Calculated properties

orthorhombic iron aluminum germanide (FeAl<sub>2</sub>Ge) in Pna2<sub>1</sub>, orthorhombic by DFT-r2SCAN => net spin moment 0.00 Bohr magnetons per atom
orthorhombic intermetallic Mg<sub>3</sub>Ru<sub>2</sub>In<sub>5</sub> in Cmme, orthorhombic by DFT-r2SCAN => net spin moment 0.00 Bohr magnetons per atom
tetragonal gold ruthenium oxide (AuRuO<sub>2</sub>) in P-42<sub>1</sub>m, tetragonal by DFT-r2SCAN => net spin moment 0.00 Bohr magnetons per atom
monoclinic V(AsO<sub>4</sub>)F in C2/c, monoclinic by r2SCAN+U+rVV10 => net spin moment 0.00 Bohr magnetons per atom
tetragonal intermetallic Nd<sub>2</sub>PdPb in I4/mcm, tetragonal by DFT-r2SCAN (remark: 4f moments left out) => net spin moment 0.20 Bohr magnetons per atom
orthorhombic SrTeSe<sub>2</sub> in Aea2, orthorhombic by r2SCAN+rVV10 => net spin moment 0.00 Bohr magnetons per atom
tetragonal Al<sub>2</sub>GeS in I-42d, tetragonal by DFT-r2SCAN => net spin moment 0.00 Bohr magnetons per atom
monoclinic ruthenium silver phosphide (Ru<sub>2</sub>AgP<sub>3</sub>) in Pm, monoclinic by r2SCAN+rVV10 => net spin moment 0.00 Bohr magnetons per atom
hexagonal barium strontium iron nitride (Ba<sub>2</sub>SrFeN<sub>3</sub>) in P6<sub>1</sub>, hexagonal by DFT-r2SCAN => net spin moment 0.00 Bohr magnetons per atom
rhombohedral NiTe (nickel monotelluride) in R-3m, rhombohedral by r2SCAN+rVV10 => net spin moment 0.00 Bohr magnetons per atom
rhombohedral Cu<sub>12</sub>VAs<sub>3</sub>S<sub>16</sub> in R3c, rhombohedral by DFT-r2SCAN => net spin moment 0.00 Bohr magnetons per atom
monoclinic platinum chromium oxide (Pt<sub>2</sub>CrO<sub>7</sub>) in P2<sub>1</sub>/c, monoclinic by r2SCAN+rVV10 (remark: the magnetic order is undecided) => net spin moment 0.10 Bohr magnetons per atom
trigonal titanium ruthenium germanide (Ti<sub>4</sub>RuGe) in P-3m1, trigonal by DFT-r2SCAN (remark: the magnetic order is undecided) => net spin moment 0.00 Bohr magnetons per atom
cubic TaNb<sub>3</sub>Mn<sub>8</sub>AlSn<sub>3</sub> in Pm-3m, cubic by DFT-r2SCAN => net spin moment 1.37 Bohr magnetons per atom
KGd4H3Br8 in Pm by DFT-r2SCAN => net spin moment 0.00 Bohr magnetons per atom
cubic lutetium cobalt chromium oxide (LuCo<sub>3</sub>Cr<sub>4</sub>O<sub>12</sub>) in Im-3, cubic by DFT-r2SCAN => net spin moment 0.00 Bohr magnetons per atom